Task: estimate the r2SCAN+rVV10 result for the strontium zirconium telluride SrZrTe3 [Pnma] (elements: metals).
Answer: energy of the cheapest swap of two unlike atoms 2.70 eV

Q: What does r²SCAN give for the barium aluminum oxide BaAl4O7 [Pnma]?
A: The static dielectric constant is 13.2.

Task: estimate the r²SCAN result for a neutral N vacancy in Li3YN2 [Ia-3] (N-rich).
Answer: formation energy 3.99 eV

Task: estimate the r2SCAN+rVV10 result for a (111)-oriented surface of lanthanum yttrium oxide LaY3O6 [Ia-3].
Answer: semilocal electron affinity 1.31 eV and semilocal ionisation energy 5.78 eV

Q: What does r2SCAN+rVV10 give for MoBi8As7S24 [P1]?
A: The magnetic moment is 0.00 μB/atom.

Q: What does LDA give for the (111) surface of C54 TiGe2 [Fddd]?
A: The surface energy is 1.57 J/m2.

Q: What does r²SCAN give for Hf3SiN [Cmcm]?
A: The calculated band gap is 0.00 eV.

Task: estimate the r²SCAN result for La3Se4 [I-43d].
Answer: magnetic moment 0.00 μB/atom

Task: estimate the r²SCAN result for a (001)-oriented surface of barium metatantalate [Pmma].
Answer: surface energy 1.02 J/m2

Q: What does r2SCAN+rVV10 give for the mercury indium iridium selenide Hg7In32IrSe24 [P1]?
A: The formation energy is -0.41 eV/atom.

Task: estimate the r²SCAN result for the Ca-Pt-Al compound Ca3Pt4Al7 [I4/mmm].
Answer: calculated band gap 0.00 eV

Q: What does HSE06 give for the barium osmium nitride Ba3OsN3 [P63/m]?
A: The calculated least direct gap is 0.54 eV.